Simulation summary

Mo3Si (Pm-3n), Re impurity, rich limits set by the pure elements or spontaneous vacancies, ignoring other compounds by PBEsol on r2SCAN geometries (remark: not checked against measurements) → Q_int (equilibrium, Mo-rich, from the most stable site) 8.41 eV, Q_int (equilibrium, Si-rich, from the most stable site) 8.91 eV